Computed values

LAK on r2SCAN geometries predicts that an O atom (bonded to 3 In and 1 Zn; to 4 In without the defect; 2.80 Å from the defect) at an O vacancy holding one H (charge +1; as H on metal; the missing O was bonded to 1 In and 2 Zn; nearest metals Zn at 1.8 Å, Zn at 1.9 Å, In at 2.0 Å, In at 3.2 Å and In at 3.7 Å) in amorphous In-Zn oxide (In:Zn = 5:1) (remark: such values missed their lab check; a learned potential made the glass) has a ¹⁷O quadrupole coupling C_Q (eQV_zz/h) of -2.73 MHz.
r2SCAN meta-GGA gives an O atom (bonded to 2 In and 2 Ga; 2.64 Å from the defect) at an O vacancy holding two H (charge +2; as one H on metal and a hydroxyl; the missing O was bonded to 2 In and 2 Ga; nearest metals Ga at 1.9 Å, Ga at 2.4 Å, In at 2.5 Å, In at 3.0 Å and In at 3.4 Å) in amorphous In-Ga-Zn oxide (In:Ga:Zn = 2:3:1) (remark: such values missed their lab check; a learned potential made the glass) a ¹⁷O quadrupole coupling C_Q (eQV_zz/h) of -2.86 MHz and an EFG tensor asymmetry of 0.45.
r2SCAN meta-GGA predicts that an O atom (bonded to 2 Ga and 1 Zn; 3.84 Å from the defect) at interstitial H (charge +1; as a hydroxyl; nearest metals Zn at 2.3 Å, Zn at 2.4 Å, Zn at 2.8 Å, Zn at 2.9 Å and In at 2.9 Å) in amorphous In-Ga-Zn oxide (In:Ga:Zn = 1:3:6) (remark: such values missed their lab check; a learned potential made the glass) has a ¹⁷O quadrupole coupling C_Q (eQV_zz/h) of 5.10 MHz and an EFG tensor asymmetry of 0.57.
LAK on r2SCAN geometries gives an O atom (bonded to 3 In and 1 Zn; 3.38 Å from the defect) at an O vacancy (charge +2; the missing O was bonded to 3 In; nearest metals In at 2.0 Å, In at 2.0 Å, In at 2.2 Å, In at 3.4 Å and In at 3.4 Å) in amorphous indium zinc oxide with an atomic In:Zn ratio of 2:1 (remark: such values missed their lab check; a learned potential made the glass) a ¹⁷O quadrupole coupling C_Q (eQV_zz/h) of 4.39 MHz.
LAK on r2SCAN geometries predicts that an O atom (bonded to 2 In and 2 Zn; 3.25 Å from the defect) at an O vacancy with one H 2.2 Å away (charge -1; as H on metal; the missing O was bonded to 4 Zn; the metals nearest to the vacant site are Zn at 1.6 Å, Zn at 1.6 Å, Zn at 1.9 Å, Zn at 2.3 Å and Zn at 3.4 Å) in amorphous indium zinc oxide with an atomic In:Zn ratio of 1:5 (remark: such values missed their lab check; a learned potential made the glass; it may ionize in a larger cell; metals trap two of the electrons, and in HSE06 such forms are almost never as stable as charge +1) has a ¹⁷O quadrupole coupling C_Q (eQV_zz/h) of 2.65 MHz.
r2SCAN meta-GGA gives an O atom (bonded to 3 Ga at 1.82 to 2.02 Å) in amorphous Ga2O3 (defect-free, quenched sample 8) (remark: such values missed their lab check; a learned potential made the glass; the sign means little, as η is near 1) a ¹⁷O quadrupole coupling C_Q (eQV_zz/h) of -4.81 MHz and an EFG tensor asymmetry of 0.99.
r2SCAN meta-GGA predicts that an O atom (bonded to 2 In and 1 Ga; 3.30 Å from the defect) at an O vacancy holding one H (charge +1; as H on metal; the missing O was bonded to 2 In and 1 Ga; nearest metals Ga at 1.9 Å, In at 2.1 Å, In at 2.2 Å, In at 3.4 Å and In at 3.6 Å) in amorphous indium gallium oxide with an atomic In:Ga ratio of 2:1 (remark: such values missed their lab check; a learned potential made the glass) has a ¹⁷O quadrupole coupling C_Q (eQV_zz/h) of -4.79 MHz and an EFG tensor asymmetry of 0.80.
r2SCAN meta-GGA predicts that an O atom (bonded to 2 In and 1 Zn at 1.90 to 2.17 Å) in amorphous multicomponent oxide with In, Ga and Zn cations in a mole ratio of 5:1:6 (undefected host, quenched structure no. 5) (remark: such values missed their lab check; a learned potential made the glass) has a ¹⁷O quadrupole coupling C_Q (eQV_zz/h) of 5.80 MHz and an EFG tensor asymmetry of 0.54.
HSE06 on r2SCAN geometries predicts that an O atom (bonded to 3 In and 1 Ga at 1.86 to 2.35 Å) in amorphous indium gallium oxide with an atomic In:Ga ratio of 1:1 (undefected host, quenched structure no. 8) (remark: such values missed their lab check; a learned potential made the glass; the sign means little, as η is near 1) has a ¹⁷O quadrupole coupling C_Q (eQV_zz/h) of 2.17 MHz.
LAK on r2SCAN geometries gives an O atom (bonded to 2 In and 2 Zn; 3.07 Å from the defect) at an O vacancy with one H 3.6 Å away (charge -1; as H on metal; the missing O was bonded to 3 In and 1 Zn; the metals nearest to the vacant site are In at 1.7 Å, In at 2.0 Å, In at 2.3 Å, In at 3.5 Å and In at 3.9 Å) in amorphous multicomponent oxide with In, Ga and Zn cations in a mole ratio of 10:1:1 (remark: such values missed their lab check; a learned potential made the glass; it may ionize in a larger cell; metals trap two of the electrons, and in HSE06 such forms are almost never as stable as charge +1) a ¹⁷O quadrupole coupling C_Q (eQV_zz/h) of 0.98 MHz.
HSE06 on r2SCAN geometries predicts that an O atom (neighbours Zn at 1.89 Å (which has 3 O), Zn at 1.91 Å (4 O), Zn at 1.92 Å (4 O); 2.89 Å from the defect) at an O vacancy holding one H (charge -1; as H on metal; the missing O was bonded to 1 In and 3 Zn; nearest metals Zn at 1.5 Å, Zn at 1.9 Å, In at 2.2 Å, Zn at 2.7 Å and Zn at 2.9 Å) in amorphous indium zinc oxide with an atomic In:Zn ratio of 1:3 (remark: such values missed their lab check; a learned potential made the glass; it may ionize in a larger cell; metals trap two of the electrons, and in HSE06 such forms are almost never as stable as charge +1; the sign means little, as η is near 1) has a ¹⁷O quadrupole coupling C_Q (eQV_zz/h) of 2.67 MHz and an EFG tensor asymmetry of 0.92.
HSE06 on r2SCAN geometries predicts that an O atom (bonded to 3 In and 1 Zn; 2.66 Å from the defect) at an O vacancy holding one H (charge +1; as H on metal; the missing O was bonded to 1 Ga and 3 Zn; nearest metals Ga at 1.8 Å, Zn at 2.1 Å, Zn at 2.4 Å, Zn at 2.5 Å and In at 3.2 Å) in amorphous multicomponent oxide with In, Ga and Zn cations in a mole ratio of 3:2:1 (remark: such values missed their lab check; a learned potential made the glass) has a ¹⁷O quadrupole coupling C_Q (eQV_zz/h) of -3.10 MHz.
LAK on r2SCAN geometries gives an O atom (bonded to 3 Ga; 2.00 Å from the defect) at an O vacancy (charge +2; the missing O was bonded to 3 Ga; nearest metals Ga at 1.7 Å, Ga at 2.4 Å, Ga at 2.7 Å, Ga at 2.9 Å and Ga at 3.2 Å) in amorphous gallium zinc oxide with an atomic Ga:Zn ratio of 5:1 (remark: such values missed their lab check; a learned potential made the glass; the sign means little, as η is near 1) a ¹⁷O quadrupole coupling C_Q (eQV_zz/h) of -4.55 MHz.
LAK on r2SCAN geometries predicts that an O atom (bonded to 1 Ga and 2 Zn; 2.55 Å from the defect) at interstitial H (charge -1; as H on metal; nearest metals Zn at 1.8 Å, Ga at 1.8 Å, Zn at 2.2 Å, Zn at 2.5 Å and Zn at 2.7 Å) in amorphous multicomponent oxide with In, Ga and Zn cations in a mole ratio of 1:1:4 (remark: such values missed their lab check; a learned potential made the glass; usually not the lowest form at this charge) has a ¹⁷O quadrupole coupling C_Q (eQV_zz/h) of -3.30 MHz.
r2SCAN meta-GGA gives an O atom (bonded to 2 In and 2 Zn; 3.14 Å from the defect) at an O vacancy holding one H (charge +1; as H on metal; the missing O was bonded to 2 In and 2 Zn; nearest metals Zn at 1.9 Å, Zn at 2.0 Å, In at 2.2 Å, In at 2.4 Å and Ga at 3.3 Å) in amorphous multicomponent oxide with In, Ga and Zn cations in a mole ratio of 5:1:3 (remark: such values missed their lab check; a learned potential made the glass) a ¹⁷O quadrupole coupling C_Q (eQV_zz/h) of 2.43 MHz and an EFG tensor asymmetry of 0.56.
HSE06 on r2SCAN geometries gives an O atom (bonded to 2 Ga and 1 Zn; 2.84 Å from the defect) at an O vacancy holding one H (charge +1; as H on metal; the missing O was bonded to 1 In, 1 Ga and 1 Zn; nearest metals Ga at 1.9 Å, Zn at 1.9 Å, In at 2.2 Å, Ga at 3.5 Å and Ga at 3.5 Å) in a-InGaZnO4 (cooling rate 3 K/ps) (remark: such values missed their lab check; a learned potential made the glass) a ¹⁷O quadrupole coupling C_Q (eQV_zz/h) of 5.48 MHz.
HSE06 on r2SCAN geometries predicts that an O atom (bonded to 2 In and 1 Ga; 3.02 Å from the defect) at an O vacancy (charge +2; the missing O was bonded to 1 In and 2 Ga; nearest metals In at 2.2 Å, Ga at 2.4 Å, Ga at 2.8 Å, Ga at 2.9 Å and Zn at 3.0 Å) in amorphous multicomponent oxide with In, Ga and Zn cations in a mole ratio of 1:3:2 (remark: such values missed their lab check; a learned potential made the glass) has a ¹⁷O quadrupole coupling C_Q (eQV_zz/h) of 4.85 MHz.
r2SCAN meta-GGA gives an O atom (bonded to 2 In and 1 Zn; 3.15 Å from the defect) at an O vacancy holding one H (charge -1; as H on metal; the missing O was bonded to 2 In and 2 Zn; nearest metals Zn at 1.7 Å, In at 1.9 Å, Zn at 2.2 Å, In at 2.4 Å and Zn at 3.3 Å) in amorphous multicomponent oxide with In, Ga and Zn cations in a mole ratio of 3:1:1 (remark: such values missed their lab check; a learned potential made the glass; it may ionize in a larger cell; metals trap two of the electrons, and in HSE06 such forms are almost never as stable as charge +1) a ¹⁷O quadrupole coupling C_Q (eQV_zz/h) of 4.61 MHz and an EFG tensor asymmetry of 0.28.
HSE06 on r2SCAN geometries predicts that an O atom (bonded to 4 In; 3.00 Å from the defect) at an O vacancy with one H 2.5 Å away (charge -1; as H on metal; the missing O was bonded to 4 In; the metals nearest to the vacant site are In at 1.9 Å, In at 2.0 Å, In at 2.0 Å, In at 2.4 Å and In at 3.7 Å) in amorphous multicomponent oxide with In, Ga and Zn cations in a mole ratio of 4:1:1 (remark: such values missed their lab check; a learned potential made the glass; the structure isn't a minimum in HSE06; it may ionize in a larger cell; metals trap two of the electrons, and in HSE06 such forms are almost never as stable as charge +1; includes a lasting rearrangement of the glass; the sign means little, as η is near 1) has a ¹⁷O quadrupole coupling C_Q (eQV_zz/h) of 2.31 MHz.
HSE06 on r2SCAN geometries predicts that an O atom (bonded to 4 In at 2.14 to 2.28 Å) in In2O3 in the amorphous state (undefected host, quenched structure no. 7) (remark: such values missed their lab check; a learned potential made the glass) has a ¹⁷O quadrupole coupling C_Q (eQV_zz/h) of 2.03 MHz.
HSE06 on r2SCAN geometries gives an O atom (bonded to 4 Zn at 1.91 to 1.99 Å) in amorphous gallium zinc oxide with an atomic Ga:Zn ratio of 1:2 (undefected host, quenched structure no. 3) (remark: such values missed their lab check; a learned potential made the glass) a ¹⁷O quadrupole coupling C_Q (eQV_zz/h) of 1.56 MHz.
LAK on r2SCAN geometries gives an O atom (of a hydroxyl; neighbours Zn at 2.02 Å (which has 4 O), In at 2.22 Å (6 O), In at 2.28 Å (6 O); H at 0.989 Å; 0.99 Å from the defect) at interstitial H (charge -1; as a hydroxyl; nearest metals Zn at 2.3 Å, Ga at 2.6 Å, In at 2.7 Å, In at 2.7 Å and In at 2.8 Å) in amorphous multicomponent oxide with In, Ga and Zn cations in a mole ratio of 1:2:1 (remark: such values missed their lab check; a learned potential made the glass; metals trap two of the electrons, and in HSE06 such forms are almost never as stable as charge +1; includes a lasting rearrangement of the glass) a ¹⁷O quadrupole coupling C_Q (eQV_zz/h) of -5.03 MHz and an EFG tensor asymmetry of 0.67.
r2SCAN meta-GGA gives an O atom (bonded to 1 In, 1 Ga and 1 Zn; 3.06 Å from the defect) at interstitial H (charge -1; as H on metal; nearest metals Zn at 1.7 Å, In at 2.0 Å, In at 2.8 Å, Zn at 3.1 Å and Ga at 3.4 Å) in amorphous multicomponent oxide with In, Ga and Zn cations in a mole ratio of 1:1:2 (remark: such values missed their lab check; a learned potential made the glass; usually not the lowest form at this charge) a ¹⁷O quadrupole coupling C_Q (eQV_zz/h) of 3.95 MHz and an EFG tensor asymmetry of 0.87.
HSE06 on r2SCAN geometries predicts that an O atom (of a hydroxyl; neighbours Zn at 2.05 Å (which has 4 O), Zn at 2.10 Å (5 O), In at 2.30 Å (6 O); H at 0.969 Å; 0.97 Å from the defect) at interstitial H (charge +1; as a hydroxyl; nearest metals Zn at 2.4 Å, Zn at 2.5 Å, Zn at 2.6 Å, Zn at 2.7 Å and In at 2.7 Å) in amorphous indium zinc oxide with an atomic In:Zn ratio of 1:2 (remark: such values missed their lab check; a learned potential made the glass) has a ¹⁷O quadrupole coupling C_Q (eQV_zz/h) of -6.31 MHz and an EFG tensor asymmetry of 0.46.
HSE06 on r2SCAN geometries gives an O atom (bonded to 2 In and 1 Ga; 3.14 Å from the defect) at an O vacancy (charge 0; the missing O was bonded to 1 In, 1 Ga and 1 Zn; nearest metals Ga at 1.7 Å, Zn at 1.9 Å, In at 2.4 Å, Zn at 3.0 Å and Zn at 3.5 Å) in amorphous multicomponent oxide with In, Ga and Zn cations in a mole ratio of 4:2:3 (remark: such values missed their lab check; a learned potential made the glass) a ¹⁷O quadrupole coupling C_Q (eQV_zz/h) of 4.57 MHz.
HSE06 on r2SCAN geometries predicts that an O atom (bonded to 1 In and 2 Ga; 3.74 Å from the defect) at an O vacancy holding two H (charge 0; as two H on metals; the missing O was bonded to 3 Ga; nearest metals Ga at 1.9 Å, Ga at 2.0 Å, Ga at 2.1 Å, Ga at 3.7 Å and Ga at 3.9 Å) in amorphous indium gallium oxide with an atomic In:Ga ratio of 1:5 (remark: such values missed their lab check; a learned potential made the glass) has a ¹⁷O quadrupole coupling C_Q (eQV_zz/h) of 6.32 MHz.
r2SCAN meta-GGA gives an O atom (bonded to 3 In and 1 Zn at 2.08 to 2.19 Å) in amorphous In-Zn oxide (In:Zn = 1:1) (defect-free, quenched sample 7) (remark: such values missed their lab check; a learned potential made the glass) a ¹⁷O quadrupole coupling C_Q (eQV_zz/h) of 3.38 MHz and an EFG tensor asymmetry of 0.30.
LAK on r2SCAN geometries gives an O atom (bonded to 1 Ga and 2 Zn; 3.57 Å from the defect) at an O vacancy holding one H (charge +1; as H on metal; the missing O was bonded to 1 Ga and 3 Zn; nearest metals Zn at 1.9 Å, Zn at 1.9 Å, Ga at 2.0 Å, Zn at 2.4 Å and Zn at 3.7 Å) in amorphous Ga-Zn oxide (Ga:Zn = 1:1) (remark: such values missed their lab check; a learned potential made the glass) a ¹⁷O quadrupole coupling C_Q (eQV_zz/h) of 5.49 MHz.
r2SCAN meta-GGA gives an O atom (bonded to 2 In and 1 Ga at 1.85 to 2.25 Å) in amorphous indium gallium oxide with an atomic In:Ga ratio of 3:1 (undefected host, quenched structure no. 5) (remark: such values missed their lab check; a learned potential made the glass) a ¹⁷O quadrupole coupling C_Q (eQV_zz/h) of 4.89 MHz and an EFG tensor asymmetry of 0.68.